First-principles data

| formula | symmetry | system | method | remark | result |
|---|---|---|---|---|---|
| Co3Ni | Pm-3m | - | r2SCAN meta-GGA | - | magnetic moment 1.57 μB/atom |
| RbCrCl3 | I4/mcm | transition: Curie | r²SCAN+U fit to orders, Monte Carlo | - | Curie temperature from energy mapping 213 K |
| KNa2CuGe4 | Pmmn | - | DFT (PBE) | - | cell volume per atom 25.4 Å³/atom |
| NiCr2SiO6 | P-1 | - | r²SCAN+U | - | formation energy -2.31 eV/atom |
| HfMn6Ge6 | P6/mmm | - | r2SCAN meta-GGA | - | largest local moment 2.42 μB; saturation magnetization 0.00 T; absolute value of the spin polarization at E_F 0.0 %; E(lowest non-FM order) − E(FM) -15 meV per magnetic atom |
| LiYZrO4 | Pmc2_1 | - | r2SCAN meta-GGA | - | magnetic moment 0.00 μB/atom |
| CsH4BO4 | I-4 | - | DFT (PBE) | - | magnetic moment 0.00 μB/atom |
| LiNiPO4·3H2O | P3 | - | r²SCAN+U+rVV10 | the magnetic order is undecided | largest local moment 1.73 μB; saturation magnetization 0.19 T; E(lowest non-FM order) − E(FM) 0.0 meV per magnetic atom |
| MgAu2O6 | P-31m | - | r²SCAN+rVV10 | - | cell volume per atom 11.9 Å³/atom |
| MgMnPd2Te2 | P-4m2 | - | r2SCAN meta-GGA | - | magnetic moment 0.00 μB/atom |
| Na2Pt | P6/mmm | - | DFT (PBE) | - | formation energy -0.13 eV/atom |
| ZrSnCl6 | P-31c | - | G0W0 from r²SCAN, before the exciton | - | one-shot GW bandgap before subtracting the exciton binding energy 4.72 eV |
| IrB3S3 | R-3 | - | r2SCAN meta-GGA | - | ρ_calc 6.29 g cm⁻³; energy relative to competing phases 210 meV/atom; E_coh 5.17 eV/atom |
| NdBi2O4Cl | P4/mmm | - | r²SCAN+rVV10 | - | formation energy -2.24 eV/atom |
| Ta3Co2Be | Fd-3m | - | r2SCAN meta-GGA | - | formation energy -0.15 eV/atom |
| antimony(V) fluoride | P-1 | - | r²SCAN+D4 | - | formation energy -2.41 eV/atom |